DFT results

the magnesium zinc selenide MgZn$_2$Se$_3$ [#119] (-1% biaxial strain in the (001) plane) was studied in LDA (VWN), where its calculated band gap equals 1.4 eV.
Within DFT (PBEsol), Hg$_5$MnSe$_2$Te$_4$ [#156] (remark: not the ground state) is found to have a calculated band gap of 0.0 eV.
Within r2SCAN meta-GGA, Ta4NiIr7 [C2/m] (+1% biaxial strain in the (001) plane) is found to have a calculated band gap of 0.0 eV.
Within HSE06 hybrid DFT, face-centered cubic palladium (+1.6% uniaxial strain along [111]) is found to have a calculated band gap of 0.0 eV. Experimentally, unstrained Pd (Fm-3m) has a band gap of 0 eV (a metal, no gap).
Within DFT-LDA, the lithium strontium tin selenide Li$_2$SrSnSe$_4$ [#121] is found to have a calculated band gap of 1.5 eV.
ordered ZnS$_{0.6}$Se$_{0.4}$ [#119] was studied in HSE06 hybrid DFT, where its calculated band gap equals 2.8 eV.
Within HSE06 hybrid DFT, TlCu2InCl6 [R-3] (at 1 GPa) is found to have a calculated band gap of 3.0 eV.
Within HISS, Ti$_2$Ni$_3$Al intermetallic [#123] (on the lattice of Ti2Ru3Al) is found to have a calculated band gap of 0.0 eV.
Within HSE06 hybrid DFT, Li$_2$GeF$_6$ (lithium hexafluorogermanate) [#162] (on the lattice of Li2SnF6) is found to have a calculated band gap of 8.6 eV.
Within r2SCAN meta-GGA, Cs$_2$Pb$_2$I$_3$Cl$_2$Br [#38] is found to have a calculated band gap of 2.0 eV.
Within HISS+SOC, Ti$_2$Al intermetallic [#139] is found to have a calculated band gap of 0.0 eV.
K3In2Br5 [I4/mmm] was studied in TASK, where its calculated band gap equals 3.4 eV.